First-principles data

Task: estimate the HSE result for CsKScInO$_4$ in P$\bar{1}$.
Answer: enthalpy of mixing ΔH$_{mix}$ from the P2/m end members K$_2$ScInO$_4$ and Cs$_2$ScInO$_4$ 19.12 meV/atom

Q: What does GGA-PBEsol give for a (100)-oriented surface of SrYSe$_2$F in P4/nmm (10.1 Å thin film)?
A: The calculated electronic band gap is 0.00 eV.

Q: What does GGA-PBEsol give for $\mathrm{V_{Ca}}^{0}$ in Ca$_2$CoNi$_3$P$_4$ in P$\bar{4}$m2 (40-atom supercell, elemental reference states)?
A: The ΔE$_f$ is 3.57 eV.

Q: What does GGA-PBEsol give for $\mathrm{V_{Hf}}^{0}$ (site 2 of 2) in a sheet of ordered Hf$_{0.75}$Ti$_{0.25}$Se$_2$ (36-atom supercell, elemental reference states)?
A: The ΔE$_f$ is 7.08 eV.

Q: What does GGA-PBEsol give for InGaB3Sb5 in Cm?
A: The formation energy is 0.32 eV/atom.

Q: What does MACE-MPA-0 (machine-learned potential) give for a (100)-oriented surface of YFeO$_3$ orthoferrite (5.5 Å thin film)?
A: The surface formation energy is 1.14 J/m².

Task: estimate the SevenNet-0 (machine-learned potential) result for a neutral La vacancy in La2Ag4ZnGa3 in P-4m2 (30-atom cell, from the pure elements).
Answer: ΔE$_f$ 2.95 eV

Task: estimate the OFR2 result for Mo substituting for Au in Nb3Au2 in I4/mmm (1 in 10) (remark: doubtful: it includes the strain energy of another functional's geometry).
Answer: ΔE$_{sub}$ 1.42 eV

Q: What does GGA-PBEsol give for GaBi$_2$ in I4/mmm?
A: The N(E) within ~0.2 eV of E$_F$ is 0.518 states/eV per atom and the Fermi-surface average of v$_F$ is 10.65 10⁵ m/s.

Task: estimate the GGA-PBEsol result for Lu substituting for Zr in L12 ZrAl3 in Pm-3m (1 in 8).
Answer: N(E) within ~0.4 eV of E$_F$ 0.412 states/eV per atom

Q: What does LDA give for a (311)-oriented surface of Pu$_3$Ga in Pm$\bar{3}$m (6.7 Å thin film) (remark: not the ground state)?
A: The electron work function is 3.42 eV.

Q: What does optB88-vdW give for a neutral C interstitial in Ta2Nb3C2N3 in P3m1 (40-atom cell)?
A: The N(E) within ~0.4 eV of E$_F$ is 0.299 states/eV per atom.

Task: estimate the PET-OMat-S (machine-learned potential) result for La$_2$PdCu in Amm2 (remark: without LO-TO splitting).
Answer: maximum zone-center phonon frequency (no LO-TO splitting) 126 cm^-1

Q: What does HSE give for $\mathrm{H_{i}}^{0}$ in MgCd$_2$ZnSe$_4$ in Pm (simulation box of 32 atoms)?
A: The greatest distance moved by any host atom is 0.654 Å.

Task: estimate the N12 result for $\mathrm{In_{Sb}}$ in Hf$_5$ZnSb$_3$ in P6$_3$/mcm (8.33% In substitution).
Answer: N(E) within ~0.4 eV of E$_F$ 0.493 states/eV per atom

Task: estimate the r²SCAN result for $\mathrm{N_{O}}$ (site 2 of 5) in Y$_3$WO$_7$ in C222$_1$ (1 out of 28).
Answer: N(E) within ~0.4 eV of E$_F$ 0.238 states/eV per atom

Q: What does GGA-PBEsol give for the (100) surface of Ga5P2As2Sb in C2 (4.5 Å film)?
A: The mean nearest-neighbour (NN) spacing is 2.485 Å, the separation of the film's two opposite outermost atomic planes is 3.736 Å and the shortest interatomic distance is 2.335 Å.

Q: What does r²SCAN give for a (11$\bar{2}$0)-oriented surface of LaAgSeTe in R$\bar{3}$m (9.5 Å thin film)?
A: The surface formation energy is 0.44 J/m².

Task: estimate the r²SCAN result for Al substituting for Ga in CaMgGa2 in P4/mmm (1 in 16).
Answer: lattice parameter a 3.460 Å, unit cell dimension c 7.042 Å, average distance from the impurity site to the 13 nearest atoms 3.156 Å and lattice volume change on a per-atom basis 0.318 %

Q: What does GGA-PBEsol give for a (11$\bar{2}$0)-oriented surface of Rb$_2$O in R$\bar{3}$m (8.3 Å thin film)?
A: The electron affinity (EA) is 1.51 eV.

Q: What does PBEsol+DMFT give for TlFeSe2 in C2/m (remark: not the ground state)?
A: The largest screened d-shell local moment in the paramagnetic phase is 0.822 μ_B, the max. d-shell μ$_{inst}$ is 2.014 μ_B and the QP mass enhancement is 1.778.

Q: What does HSE give for $\mathrm{Ni_{Cu}}$ (next to 8 Cu and 4 Ga) in AuCu$_5$Ga$_2$ in I4/mmm (1 out of 20)?
A: The N(E) within ~0.4 eV of E$_F$ is 0.233 states/eV per atom.

Q: What does HSE give for $\mathrm{Co_{In}}$ in TlSe-type In$_{0.5}$Ga$_{0.5}$Te in I4/mcm (1 out of 8)?
A: The calculated largest E$_g$ near the Fermi energy is 0.525 eV, the calculated energy gap between occupied and unoccupied states is 0.525 eV, the total spin magnetic moment of the cell is 2 μ_B and the largest single-site spin moment (m$_{max}$) is 1.987 μ_B.

Q: What does HSE give for Ag substituting for Au in RbKAu2S2 in Amm2 (6.25% Ag)?
A: The lattice parameter a is 6.892 Å, the unit cell dimension b is 6.557 Å, the unit cell dimension c is 8.054 Å, the average distance from the impurity site to the 2 nearest atoms is 2.359 Å and the lattice volume change on a per-atom basis is -0.416 %.

Q: What does HSE give for a (100)-oriented surface of ordered InP$_{0.4}$As$_{0.6}$ in I$\bar{4}$m2 (4.2 Å thin film)?
A: The mean nearest-neighbour (NN) spacing is 2.540 Å, the separation of the film's two opposite outermost atomic planes is 3.027 Å and the shortest interatomic distance is 2.479 Å.

Q: What does TASK give for the (11-20) surface of LiSrP in P63/mmc (6.5 Å film)?
A: The electron affinity (EA) is 1.11 eV.

Q: What does r2SCAN+SOC give for TiRu$_6$Al$_5$ in Cmmm (remark: doubtful: it includes the strain energy of another functional's geometry)?
A: The formation energy is -0.77 eV/atom.

Q: What does r²SCAN give for a (100)-oriented surface of Rh$_3$Cu$_7$ in C2/m (12.9 Å thin film)?
A: The surface formation energy is 2.25 J/m².

Task: estimate the PET-MAD-S 1.6 (machine-learned potential) result for $\mathrm{Zn_{Au}}$ in Ba$_2$Pd$_4$AuGe$_3$ in P$\bar{4}$m2 (1 out of 4).
Answer: ΔE$_{sub}$ -0.48 eV

Task: estimate the GGA-PBEsol result for Co substituting for Zn in Sr2ZnTe2F2 in P-4m2 (1 in 4).
Answer: total spin magnetic moment of the cell 3 μ_B and largest single-site spin moment (m$_{max}$) 2.044 μ_B

Task: estimate the HSE result for a (100)-oriented surface of Sc$_2$CoSi$_2$ in P4/mbm (15.2 Å thin film) (remark: doubtful: it includes the strain energy of another functional's geometry).
Answer: surface formation energy 1.93 J/m²

Q: What does r2SCAN+D3(BJ) give for $\mathrm{Na_{Sr}}$ in Sr$_2$Al$_3$Sn in R$\bar{3}$m (1 out of 8)?
A: The N(E) within ~0.4 eV of E$_F$ is 0.393 states/eV per atom.